First-principles data

AlN(10-10) slab with each top Al terminated by a single NH<sub>2</sub> and each top N by a single H, Al atom (in C3H9AlNO; bonded to O and N, and to 2 N of the surface) of the adsorbed product of the step N-AlMe(OiPr)* + NH3 → N-Al(NH2)(OiPr)* + CH4 (earlier: AlMe2(OiPr) monomer binds at N-H and loses Me as CH4), adsorption density 1.08 nm⁻² / PBEsol ΔSCF on r2SCAN+rVV10 geometries (remark: its lab check passed, but had no case like this; its calibration, in a metal, may not carry over; the product may have lower forms) / Al 2p3/2 core ionization energy (relative to the vacuum level of the surface with no adsorbate, calibrated using one experimental peak) 77.50 eV
gaseous Mg(NMe2), name: (dimethylamido)magnesium / ωB97M-V//ωB97X-D3(BJ) (remark: not checked against measurements; a ground state's spin is unsure) / adiabatic ionisation energy 6.84 eV
third transition state in the aqueous cleavage of the Si-H bond of Si(OH)3-H by OH⁻, 3 further explicit waters, etchant at 1 mol/L, associative path; at this point: H transfer / ωB97M-V/SMD//B3LYP-D4 / intrinsic atomic orbital (IAO) charge on the Si center 1.90 e / leaving-hydrogen IAO charge -0.41 e
diamond cubic silicon (Fd-3m, no. 227), Rh at an interstitial site, charge 0, spin 1/2, about C2v symmetry, nucleus: Si with 4 Si at 2.34 to 2.36 Å, 4.84 Å from the atom with the most spin, mean of 2 alike / PBEsol on HSE06 geometries (remark: not a gapped ground state in this method; sensitive to the k-mesh) / net spin within the atom's Voronoi cell 0.002 electrons
bcc-W(100) + 1 H adatom/cell, surface area per cell: 161 Å² / r²SCAN (remark: the bare face reconstructs in this cell) / average W-H bonding distance, added atoms to substrate atoms 1.91 Å
a free-standing (100) film of 6 cation layers cut from polar orthorhombic (Pca21) ZrO2, polar axis c, 1×2 cell, bare / r2SCAN+rVV10 (remark: the same calculation in HSE06 missed its lab check; the k-mesh can miss a band edge) / ionization energy from the bulk VBM averaged over both surfaces 7.78 eV
aqueous cleavage of the Si-N bond of Si(NH2)3-NH2 (a cluster model of silicon nitride) by acetic acid, explicit solvation by 3 further H2O, 1 mol dm⁻³ etchant, by an associative mechanism / r2SCAN-D4/SMD//B3LYP-D4 (remark: this method missed its lab check; the change with temperature is unreliable; ωB97M-V's Si-N barriers are far below those from measured etch rates) / log10 k (Eyring, per bond, k in s⁻¹, 80 °C, 1 M etchant) 9.2
Ir_3/α-Al<sub>2</sub>O<sub>3</sub>(0001) (clean surface), before reaction with the surface / PBEsol (remark: the same calculation in r2SCAN+rVV10 missed its lab check; the flat form isn't level) / energy of the heaped or upright form less the flat-lying form 0.17 eV
amorphous phase of In-Ga-Zn-O with 1:3:6 cation stoichiometry, O atom (bonded to 1 In and 2 Ga at 1.83 to 2.13 Å), defect-free quenched configuration #2 / LAK on r2SCAN geometries (remark: such values missed their lab check; a learned potential made the glass) / ¹⁷O QCC (C_Q) 4.20 MHz
α-cristobalite SiO<sub>2</sub>(101) surface with 4.9 single silanol groups per nm², surface O atom (bonded to Si, and to B of the adsorbate; 0.3 Å below the adsorbate-free surface's top heavy atom) beside the adsorbed product of the step O-BCl2* + NH3 → O-BCl(NH2)* + HCl (earlier: BCl3 binds at O-H and loses Cl as HCl), adsorption density 0.61 nm⁻² / HSE06 ΔSCF on r2SCAN+rVV10 geometries (remark: its lab check passed, but had no case like this; the product may have lower forms) / O 1s core ionization energy (relative to the vacuum level of the surface with no adsorbate, calibrated using one experimental peak) 538.35 eV / oxygen 1s core-electron binding energy shift (ΔCEBE) from the same level in the substrate 0.39 eV
dissociative electron capture by gaseous CFCl<sub>2</sub> to give CCl<sub>2</sub> + F⁻ / B2GP-PLYP-D3(BJ)//ωB97X-D3(BJ) (remark: not checked against measurements) / E<sub>th</sub> (thermochemical, 0 K) 0.83 eV
an isolated pair of neutral Li and I atoms, lowest electronic state found, classical scattering by the repulsive part of the potential, by centre-of-mass energy / scalar-relativistic r2SCAN (remark: not checked against measurements) / σ<sub>m</sub> at 100 eV 2.35 Å² / σ<sub>m</sub> at 300 eV 1.23 Å² / σ<sub>m</sub> at 1000 eV 0.512 Å² / σ<sub>m</sub> at 3000 eV 0.203 Å²
zinc-blende aluminum arsenide, Al on the As site, most stable configuration of each charge state / DD-r2SCAN (remark: not checked against measurements) / relaxation volume in charge state 0 10.5 Å³ / lower bound over defect orientations of the formation energy change per unit tensile biaxial strain in the (001) plane, defect charge 0 -79 meV/% / (dE_f/dε_∥)_max over orientations, (001) biaxial strain, tension positive, q = 0 -41 meV/% / strain derivative of the defect formation energy for uniaxial stress along [110] (tensile strain positive), charge state 0, minimum over defect orientations -69 meV/% / strain sensitivity of the defect formation energy under [110] uniaxial tensile stress, signed maximum over orientations (q = 0) -8 meV/%
amorphous InGaZnO<sub>4</sub> with a low mass density of 5.24 g cm⁻³, O atom (bonded to 1 In and 2 Ga at 1.83 to 2.13 Å), defect-free quenched configuration #2 / HSE06 on r2SCAN geometries (remark: such values missed their lab check; a learned potential made the glass) / ¹⁷O QCC (C_Q) 3.93 MHz
gaseous Pd(allyl), name: (allyl)palladium / ωB97M-V//ωB97X-D3(BJ) / positive-ion energy change on relaxing from the neutral's geometry -0.22 eV
Mo(110) (clean surface), reaction Ru(tmm)(CO)3 → C7H5O3Ru* + H* (by C-H scission; Ru(tmm)(CO)3 = tricarbonyl(trimethylenemethane)ruthenium) at a full inhibitor layer of (dimethylamino)trimethylsilane (bound by SiMe3(NMe2) → SiC5H14N* + ½ H2; 2.0 per nm²), 1.54 nm² surface unit cell / r2SCAN+rVV10 (remark: not checked against measurements) / E(adsorbed products) − E(separated reactants) -1.54 eV
cleavage of the Si–O bond by aqueous H<sub>2</sub>PO<sub>4</sub>⁻ in the Si(OSiH<sub>3</sub>)<sub>3</sub>-OH cluster model of SiO<sub>2</sub>, explicit solvation by 3 further H2O, 1 mol dm⁻³ etchant, by an associative mechanism / ωB97M-V/C-PCM//B3LYP-D4 (remark: this method missed its lab check) / reactant-complex free energy at 25 °C, referenced to the free reactants 13.9 kJ/mol / G<sub>rel</sub> of the 1st TS (forming Si–O bond, 25 °C, zero at separated reactants) 42.6 kJ/mol / G(adduct intermediate) − G(separated reactants) at 25 °C 30.9 kJ/mol / Gibbs free energy ΔG at 25 °C of the second transition state, in which the Si–O bond breaks and H is transferred, referenced to infinitely separated reactants 47.3 kJ/mol / ΔG<sub>PC</sub> relative to isolated reactants (T = 25 °C) 15.8 kJ/mol
zinc-blende gallium arsenide (F-43m, no. 216), Hf substituting for Ga, M<sub>tot</sub> = 0 μ_B at q = +1, M<sub>tot</sub> = 1 μ_B at q = 0 / DD-r2SCAN + one-dimensional multiphonon theory with HSE06 coupling (remark: other routes probably dominate; such values missed their lab check badly, and real capture can be far faster) / electron-capture cross section of the +1 charge state at 300 K, direct multiphonon process 3.7e-20 cm²
CH<sub>3</sub>CH<sub>2</sub>CH on the (0001) surface of cobalt / RPBE//rev-vdW-DF2 (remark: the same calculation in rev-vdW-DF2 missed its lab check) / ΔE<sub>f</sub> [CH<sub>4</sub>(g)/H<sub>2</sub>(g) reference] 3.01 eV
m-hafnium oxide, As substituting for O, O site in a shell of 4 Hf, mean radius 2.20 Å, charge states +4 and +3 with net moments of 1 μB and 0 μB respectively / DD-r2SCAN (remark: it has rearranged away from the named sites; one charge is never the lowest (negative U); an unsure charge correction) / E(+4/+3) - E<sub>VBM</sub> 1.92 eV / E<sub>CBM</sub> - E(+4/+3) 4.66 eV
CaZnPb (P6<sub>3</sub>/mmc, no. 194), DFT-r2SCAN optimised crystal structure / r2SCAN + SOC / specific Sharvin conductance, (0001) plane 0.0522 ×10¹⁵ S/m² / specific Sharvin conductance, (10-10) plane 0.0965 ×10¹⁵ S/m² / specific Sharvin conductance, (11-20) plane 0.0991 ×10¹⁵ S/m² / specific Sharvin conductance, (10-11) plane 0.0900 ×10¹⁵ S/m²
product complex of the gas-phase reaction Al(CH3CH(CH3)O)(CH3)2 + Si(OH)(OSiH3)3 → Al(OSi(OSiH3)3)(CH3)2 + CH3CH(CH3)OH, singlet; second reactant: a molecular model of a lone silanol; surface modeled: silica / ωB97M-V//ωB97X-D3(BJ) (remark: not checked against measurements) / enthalpy minus the summed enthalpies of the isolated reactants, all at 298 K -150.8 kJ/mol
As-doped Cu(100) (one substitutional dopant, site 5.4 Å below the surface) / rev-vdW-DF2 (remark: this method missed its lab check on pure metals) / reaction energy of As-for-Cu substitution by AsH<sub>3</sub> gas, with 3/2 H<sub>2</sub>(g) and solid Cu as by-products -0.61 eV
gaseous SnEt3, name: triethyltin / binary-encounter-Bethe (BEB) theory on Hartree-Fock orbitals with an ωB97M-V threshold (remark: not checked against measurements) / maximum of the total ionization cross section σ<sub>ion</sub>(E) for electron collisions 21.2 Å² / electron energy at which the ionization cross section peaks 68 eV
BPSG dielectric containing three boron and two phosphorus atoms per 14 silicon atoms (represented by Si<sub>28</sub>B<sub>6</sub>P<sub>4</sub>O<sub>75</sub>), one N2 molecule, lowest-energy site in one cell, centered 3.05 Å from the nearest atom of the pristine glass, shortest contact N–O 2.91 Å / r2SCAN on r2SCAN+rVV10 geometries (remark: not checked against measurements; the glass is a bond-switching model) / E<sub>sol</sub> (vs. free gas, < 0 if bound) 0.00 eV
the reaction Ni(tmeda)Cl* → NiCl* + tmeda* on Ni-terminated δ-Ni2Si(100) (axes b < a < c), tmeda: tetramethylethylenediamine / rev-vdW-DF2 (remark: this method puts whole depositions too far uphill) / Δ<sub>r</sub>E for separately adsorbed species -0.50 eV
β-Si3N4 (P63/m), C on N's site next to P on Si's site, charge +1, spin 1/2, on the N site with 3 Si at a mean 1.73 Å, about Cs symmetry, nucleus: P with 3 N at 1.66 Å and 1 C at 1.74 Å, part of the defect, 1.74 Å from the atom with the most spin / HSE06 (remark: the isotropic part lacks core polarization) / isotropic ³¹P hyperfine coupling constant -91.2 MHz / dipolar ³¹P hyperfine coupling T (A∥ = A<sub>iso</sub> + 2T) 4.79 MHz
a shorted capacitor of polar (Pca21) ZrO2 (001) between CoAl(110) electrodes, 8 cation planes thick, CsCl-type CoAl strained to fit the film, abrupt single-domain model, polarization counted from cubic fluorite, at the interface that the polarization points toward / r2SCAN+rVV10 (remark: not checked against measurements; the electrode is strained by up to 6.5%; the film reconstructed here) / areal density of contacts between oxygen in the film and aluminum in the electrode 2.5 per nm² / length of the shortest contact between oxygen in the film and aluminum in the electrode 1.92 Å / mean contact distance d(O_film–Al_electrode) 1.92 Å / areal density of contacts between oxygen in the film and cobalt in the electrode 5.0 per nm² / length of the shortest contact between oxygen in the film and cobalt in the electrode 2.02 Å / mean contact distance d(O_film–Co_electrode) 2.03 Å
clean Si0.75Ge0.25(001)-2×1, band of the Si-H stretch of SiH bonded to Ge and two Si (one mode per cell) at the reacting site after the step GeH4(g) → GeH3* + H* (at the two atoms of one dimer (bare Si and bare Si)), 2.4 nm² supercell / PBEsol (remark: not checked against measurements; the product may have lower forms; rough, from few k-points) / in-plane IR intensity per cell (x + y) 19 km/mol
CH<sub>3</sub>C(CH)CHC(C)CH<sub>2</sub>(ads) → CH<sub>3</sub>C(C)CHC(C)CH<sub>2</sub>(ads) + H(ads) on the Ru(10-15) surface / optB88-vdW//rev-vdW-DF2 (remark: the same calculation in rev-vdW-DF2 missed its lab check) / activation energy (E<sub>a</sub>) relative to the adsorbed reactant state 0.65 eV
wurtzite AlN co-doped with Be (12.5% of cation sites) and Sn (12.5% of cation sites), zero pressure, one Al<sub>36</sub>Be<sub>6</sub>Sn<sub>6</sub>N<sub>48</sub> SQS / PBEsol (remark: not checked against measurements) / a-axis lattice parameter 3.132 Å / c-axis length 5.013 Å
dissociation of MoO<sub>2</sub>* into MoO* and O* on Si-terminated hexagonal MoSi<sub>2</sub>(10-11) / rev-vdW-DF2 (remark: this method puts whole depositions too far uphill) / Δ<sub>r</sub>E for separately adsorbed species 0.34 eV